Within transition-state theory on r²SCAN-D4//PBE0-D3(BJ), the gas-phase reaction Rh(MeCp)(C2H4)2 + H2 → RhH(C2H4)2 + MeCpH (remark: not checked against measurements; the saddle lies below the separated products; oxidative addition wasn't searched) is found to have a log10 of the rate per molecule in s⁻¹ under 100 Pa of the co-reactant (200 °C) of -12.2, a log10 of the rate per molecule in s⁻¹ under 100 Pa of the co-reactant (300 °C) of -9.3 and a log10 of the rate per molecule in s⁻¹ under 100 Pa of the co-reactant (400 °C) of -7.4. Within transition-state theory on r²SCAN-D4//PBE0-D3(BJ), the gas-phase reaction WCl6 + HF → WFCl5 + HCl (remark: not checked against measurements; the barrier from the reactants' complex may be much higher) is found to have a log10 of the rate per molecule in s⁻¹ under 100 Pa of the co-reactant (200 °C) of -5.3, a log10 of the rate per molecule in s⁻¹ under 100 Pa of the co-reactant (300 °C) of -3.7 and a log10 of the rate per molecule in s⁻¹ under 100 Pa of the co-reactant (400 °C) of -2.6. Within transition-state theory on ωB97M(2)//ωB97M-V, the gas-phase reaction Cu(iPr-amd)2 + H2O → Cu(OH)(iPr-amd) + HiPr-amd (iPr-amd: N,N'-diisopropylacetamidinato) (remark: not checked against measurements; the saddle lies below the separated products; the reactants first form a complex; the barrier from the reactants' complex may be much higher) is found to have a log10 of the rate per molecule in s⁻¹ under 100 Pa of the co-reactant (200 °C) of 4.8, a log10 of the rate per molecule in s⁻¹ under 100 Pa of the co-reactant (300 °C) of 4.3 and a log10 of the rate per molecule in s⁻¹ under 100 Pa of the co-reactant (400 °C) of 3.9. Within transition-state theory on PBE0-D3(BJ), the gas-phase reaction MoO2F2 + SiH4 → MoO2HF + SiH3F (remark: not checked against measurements) is found to have a log10 of the rate per molecule in s⁻¹ under 100 Pa of the co-reactant (200 °C) of -4.5, a log10 of the rate per molecule in s⁻¹ under 100 Pa of the co-reactant (300 °C) of -3.2 and a log10 of the rate per molecule in s⁻¹ under 100 Pa of the co-reactant (400 °C) of -2.3. the gas-phase reaction Y(NMe2)3 + NH3 → Y(NH2)(NMe2)2 + HNMe2 was studied in transition-state theory on CCSD(T)//PBE0-D3(BJ) (remark: not checked against measurements; the saddle lies below the separated products; the reactants first form a complex; the barrier from the reactants' complex may be much higher), where its log10 of the rate per molecule in s⁻¹ under 100 Pa of the co-reactant (400 °C) equals 6.7. the gas-phase reaction WOBr4 + NH3 → WOBr3(NH2) + HBr was studied in transition-state theory on PBE0-D3(BJ)//ωB97M-V (remark: not checked against measurements; the barrier from the reactants' complex may be much higher), where its log10 of the rate per molecule in s⁻¹ under 100 Pa of the co-reactant (200 °C) equals -3.6, its log10 of the rate per molecule in s⁻¹ under 100 Pa of the co-reactant (300 °C) equals -2.6 and its log10 of the rate per molecule in s⁻¹ under 100 Pa of the co-reactant (400 °C) equals -1.8. the gas-phase reaction Ru(Me-amd)2(CO)2 + H2 → RuH(Me-amd)(CO)2 + HMe-amd (Me-amd: N,N'-dimethylacetamidinato) was studied in transition-state theory on PBE0-D3(BJ) (remark: not checked against measurements; oxidative addition wasn't searched), where its log10 of the rate per molecule in s⁻¹ under 100 Pa of the co-reactant (200 °C) equals -6.4, its log10 of the rate per molecule in s⁻¹ under 100 Pa of the co-reactant (300 °C) equals -4.5 and its log10 of the rate per molecule in s⁻¹ under 100 Pa of the co-reactant (400 °C) equals -3.1. Within transition-state theory on PBE0-D3(BJ), the gas-phase reaction TiCp(NMe2)3 + H2O → TiCp(NMe2)2(OH) + HNMe2 (remark: not checked against measurements; the barrier from the reactants' complex may be much higher) is found to have a log10 of the rate per molecule in s⁻¹ under 100 Pa of the co-reactant (200 °C) of -1.7, a log10 of the rate per molecule in s⁻¹ under 100 Pa of the co-reactant (300 °C) of -1.2 and a log10 of the rate per molecule in s⁻¹ under 100 Pa of the co-reactant (400 °C) of -0.8. Within transition-state theory on r²SCAN-D4//PBE0-D3(BJ), the gas-phase reaction AsF3 + NH3 → AsF2(NH2) + HF (remark: not checked against measurements; the saddle lies below the separated products; the barrier from the reactants' complex may be much higher) is found to have a log10 of the rate per molecule in s⁻¹ under 100 Pa of the co-reactant (200 °C) of -2.3, a log10 of the rate per molecule in s⁻¹ under 100 Pa of the co-reactant (300 °C) of -1.4 and a log10 of the rate per molecule in s⁻¹ under 100 Pa of the co-reactant (400 °C) of -0.7. the gas-phase reaction TaBr5 + SiH4 → TaHBr4 + SiH3Br was studied in transition-state theory on CCSD(T)//PBE0-D3(BJ) (remark: not checked against measurements), where its log10 of the rate per molecule in s⁻¹ under 100 Pa of the co-reactant (200 °C) equals -5.2, its log10 of the rate per molecule in s⁻¹ under 100 Pa of the co-reactant (300 °C) equals -3.8 and its log10 of the rate per molecule in s⁻¹ under 100 Pa of the co-reactant (400 °C) equals -2.8. Within transition-state theory on ωB97M-V//PBE0-D3(BJ), the gas-phase reaction Ga(OMe)3 + NH3 → Ga(NH2)(OMe)2 + MeOH (remark: not checked against measurements; the saddle lies below the separated products; the reactants first form a complex; the barrier from the reactants' complex may be much higher) is found to have a log10 of the rate per molecule in s⁻¹ under 100 Pa of the co-reactant (200 °C) of 4.7, a log10 of the rate per molecule in s⁻¹ under 100 Pa of the co-reactant (300 °C) of 4.3 and a log10 of the rate per molecule in s⁻¹ under 100 Pa of the co-reactant (400 °C) of 4.1. the gas-phase reaction WF4 + H2 → WHF3 + HF was studied in transition-state theory on PBE0-D3(BJ) (remark: not checked against measurements; the products need a change of spin; oxidative addition wasn't searched), where its log10 of the rate per molecule in s⁻¹ under 100 Pa of the co-reactant (200 °C) equals -8.8, its log10 of the rate per molecule in s⁻¹ under 100 Pa of the co-reactant (300 °C) equals -6.5 and its log10 of the rate per molecule in s⁻¹ under 100 Pa of the co-reactant (400 °C) equals -4.9. Within transition-state theory on CCSD(T)//PBE0-D3(BJ), the gas-phase reaction Ga(tBu)3 + NH3 → Ga(tBu)2(NH2) + isobutane (remark: not checked against measurements; the barrier from the reactants' complex may be much higher) is found to have a log10 of the rate per molecule in s⁻¹ under 100 Pa of the co-reactant (200 °C) of -5.2, a log10 of the rate per molecule in s⁻¹ under 100 Pa of the co-reactant (300 °C) of -3.9 and a log10 of the rate per molecule in s⁻¹ under 100 Pa of the co-reactant (400 °C) of -2.9. Within transition-state theory on PBE0-D3(BJ), the gas-phase reaction SiPh(OMe)3 + HF → SiPhF(OMe)2 + MeOH (remark: not checked against measurements; the barrier from the reactants' complex may be much higher) is found to have a log10 of the rate per molecule in s⁻¹ under 100 Pa of the co-reactant (200 °C) of -3.8, a log10 of the rate per molecule in s⁻¹ under 100 Pa of the co-reactant (300 °C) of -2.8 and a log10 of the rate per molecule in s⁻¹ under 100 Pa of the co-reactant (400 °C) of -2.1. the gas-phase reaction In(OEt)3 + H2S → In(OEt)2(SH) + EtOH was studied in transition-state theory on ωB97M(2)//PBE0-D3(BJ) (remark: not checked against measurements; the reactants first form a complex; the barrier from the reactants' complex may be much higher), where its log10 of the rate per molecule in s⁻¹ under 100 Pa of the co-reactant (200 °C) equals 6.1, its log10 of the rate per molecule in s⁻¹ under 100 Pa of the co-reactant (300 °C) equals 5.3 and its log10 of the rate per molecule in s⁻¹ under 100 Pa of the co-reactant (400 °C) equals 4.8. Within transition-state theory on r²SCAN-D4//PBE0-D3(BJ), the gas-phase reaction Ga(iPr)3 + H2O → Ga(iPr)2(OH) + C3H8 (remark: not checked against measurements; the barrier from the reactants' complex may be much higher) is found to have a log10 of the rate per molecule in s⁻¹ under 100 Pa of the co-reactant (200 °C) of -0.1, a log10 of the rate per molecule in s⁻¹ under 100 Pa of the co-reactant (300 °C) of 0.3 and a log10 of the rate per molecule in s⁻¹ under 100 Pa of the co-reactant (400 °C) of 0.7. Within transition-state theory on ωB97M-V//PBE0-D3(BJ), the gas-phase reaction ZrCp(NMe2)3 + H2O → Zr(NMe2)3(OH) + CpH (remark: not checked against measurements; the barrier from the reactants' complex may be much higher) is found to have a log10 of the rate per molecule in s⁻¹ under 100 Pa of the co-reactant (200 °C) of -6.6, a log10 of the rate per molecule in s⁻¹ under 100 Pa of the co-reactant (300 °C) of -5.0 and a log10 of the rate per molecule in s⁻¹ under 100 Pa of the co-reactant (400 °C) of -3.9. the gas-phase reaction Sn(OtBu)4 + H2S → Sn(OtBu)3(SH) + tBuOH was studied in transition-state theory on ωB97M(2)//PBE0-D3(BJ) (remark: not checked against measurements; the barrier from the reactants' complex may be much higher), where its log10 of the rate per molecule in s⁻¹ under 100 Pa of the co-reactant (200 °C) equals -1.9, its log10 of the rate per molecule in s⁻¹ under 100 Pa of the co-reactant (300 °C) equals -1.2 and its log10 of the rate per molecule in s⁻¹ under 100 Pa of the co-reactant (400 °C) equals -0.6. Within transition-state theory on ωB97M-V//PBE0-D3(BJ), the gas-phase reaction NiF2 + SiH4 → NiHF + SiH3F (remark: not checked against measurements; oxidative addition wasn't searched) is found to have a log10 of the rate per molecule in s⁻¹ under 100 Pa of the co-reactant (200 °C) of 3.8, a log10 of the rate per molecule in s⁻¹ under 100 Pa of the co-reactant (300 °C) of 3.9 and a log10 of the rate per molecule in s⁻¹ under 100 Pa of the co-reactant (400 °C) of 3.9. Within transition-state theory on ωB97M(2)//PBE0-D3(BJ), the gas-phase reaction Ni(EtCp)2 + H2 → Ni(EtCp)H + EtCpH (remark: not checked against measurements; the saddle lies below the separated products; oxidative addition wasn't searched) is found to have a log10 of the rate per molecule in s⁻¹ under 100 Pa of the co-reactant (200 °C) of -16.1, a log10 of the rate per molecule in s⁻¹ under 100 Pa of the co-reactant (300 °C) of -12.6 and a log10 of the rate per molecule in s⁻¹ under 100 Pa of the co-reactant (400 °C) of -10.1. the gas-phase reaction SiH(NMe2)3 + H2O → SiH(NMe2)2(OH) + HNMe2 was studied in transition-state theory on ωB97M-V//PBE0-D3(BJ) (remark: not checked against measurements; the barrier from the reactants' complex may be much higher), where its log10 of the rate per molecule in s⁻¹ under 100 Pa of the co-reactant (200 °C) equals -5.8, its log10 of the rate per molecule in s⁻¹ under 100 Pa of the co-reactant (300 °C) equals -4.5 and its log10 of the rate per molecule in s⁻¹ under 100 Pa of the co-reactant (400 °C) equals -3.5. the gas-phase reaction AlMe3 + H2S → AlMe2(SH) + CH4 was studied in transition-state theory on ωB97M(2)//PBE0-D3(BJ) (remark: not checked against measurements; the barrier from the reactants' complex may be much higher), where its log10 of the rate per molecule in s⁻¹ under 100 Pa of the co-reactant (200 °C) equals -0.6, its log10 of the rate per molecule in s⁻¹ under 100 Pa of the co-reactant (300 °C) equals 0.0 and its log10 of the rate per molecule in s⁻¹ under 100 Pa of the co-reactant (400 °C) equals 0.5. Within transition-state theory on PBE0-D3(BJ)//ωB97M-V, the gas-phase reaction Pd(hfac)2 + H2 → PdH(hfac) + Hhfac (hfac: hexafluoroacetylacetonato) (remark: not checked against measurements; the saddle lies below the separated products; oxidative addition wasn't searched) is found to have a log10 of the rate per molecule in s⁻¹ under 100 Pa of the co-reactant (200 °C) of -4.1, a log10 of the rate per molecule in s⁻¹ under 100 Pa of the co-reactant (300 °C) of -2.5 and a log10 of the rate per molecule in s⁻¹ under 100 Pa of the co-reactant (400 °C) of -1.4. the gas-phase reaction Al(OEt)3 + H2S → Al(OEt)2(SH) + EtOH was studied in transition-state theory on r²SCAN-D4//PBE0-D3(BJ) (remark: not checked against measurements; the saddle lies below the separated products; the reactants first form a complex; the barrier from the reactants' complex may be much higher), where its log10 of the rate per molecule in s⁻¹ under 100 Pa of the co-reactant (200 °C) equals 6.1, its log10 of the rate per molecule in s⁻¹ under 100 Pa of the co-reactant (300 °C) equals 5.4 and its log10 of the rate per molecule in s⁻¹ under 100 Pa of the co-reactant (400 °C) equals 5.0.